RPBE//r2SCAN+rVV10 run on α-cristobalite SiO2(101) slab with 4.9 single Si–OH groups per square nanometer of surface, reaction O-SiH3* + AcOH → O-SiH2(OAc)* + H2 (co-reactant's ligand exchange; following O-H* + SiH3(NiPr2) → O-SiH3* + HNiPr2; the grafted Si is bonded to one O of the surface), simulation box cross-sectional area: 1.63 nm2 (remark: r2SCAN+rVV10 missed its lab check on barriers) finished: forward barrier from the adsorbed state = 1.36 eV, TS energy relative to isolated reactants = 1.10 eV, E(TS) − E(adsorbed products) = 1.67 eV